Simulation summary

Q: What does DFT-r2SCAN give for the N interstitial in the (011) twin boundary of TiSi₂ with the C54 structure (one solute atom per 1.13 nm², with a the shortest axis and c the longest) (remark: not checked against measurements)?
A: The lowest segregation energy relative to an interstitial site in bulk TiSi₂ (negative = favored) is -0.31 eV.

Task: estimate the DFT-r2SCAN result for interstitial B at the coincidence interface of C54 TiSi2(001) with bcc Ta(110) (one solute atom per 1.18 nm², matched at 6:15 surface cells, rotated by 10.7°, Ta strained by 1.6% and 0.2%, with a the shortest axis and c the longest) (remark: not checked against measurements; an idealized interface, with no sites tried inside the Ta).
Answer: lowest segregation energy relative to an interstitial site in bulk TiSi₂ (negative = favored) -1.01 eV